1. Fe2Ge in Pnma: r²SCAN maximum ρλ over the transport axes 13.2 ×10⁻¹⁶ Ω m², current spin polarisation P 66 %